{"compound": "the gas-phase ion-pair formation e⁻ + SeH(SiH3) → Se(SiH3)⁺ + H⁻ + e⁻", "method": "PBE0-D3(BJ)//ωB97X-D3(BJ)", "remark": "not checked against measurements", "thermochemical threshold energy at 0 K [eV]": 11.67}